Simulation summary

* WMoTe4 (Pmn21), sheet, 1 layer: PBE+D3(BJ) cleavage energy 0.57 J m⁻²